At the HSE level, Cu2ZnB2O6 [P21/c] shows a magnitude of the largest Cu magnetic moment within atomic spheres of 0.75 μ_B and a magnitude of the largest O magnetic moment within atomic spheres of 0.14 μ_B.
According to r²SCAN, MgCo6As2P2 [Amm2] has a ΔE$_{f}$ of -0.37 eV/atom.